First-principles data

Crystal	Case	Functional	Remark	Bond dissociation energy at 0 K [eV]
gas-phase dissociation MoO2H(iPr-amd) → MoO2(iPr-amd) + H	iPr-amd: N,N'-diisopropylacetamidinato	PBE0-D3(BJ)//ωB97X-D3(BJ)	not checked against measurements	2.32
gas-phase dissociation NbO(OH)(OiPr)2 → NbO(OiPr)2 + OH	-	ωB97M-V//ωB97X-D3(BJ)	not checked against measurements	5.09
gas-phase dissociation NiCl2(OMe2) → NiCl(OMe2) + Cl	-	CCSD(T)//ωB97X-D3(BJ)	not checked against measurements	3.20
the gas-phase dissociation IrCp(OH2) → IrCp + H2O	-	CCSD(T)//ωB97X-D3(BJ)	not checked against measurements; a ground state's spin is unsure	0.92